Computed values

tetragonal intermetallic V2Ru3In (P4/mmm) was studied in r²SCAN (remark: the magnetic order is undecided), where its max. atomic moment equals 0.42 Bohr magnetons, its μ_0M_s equals 0.10 T, its absolute value of the spin polarization at EF equals 51 % and its lowest energy among non-FM spin configurations, referenced to FM equals 1 meV per magnetic atom.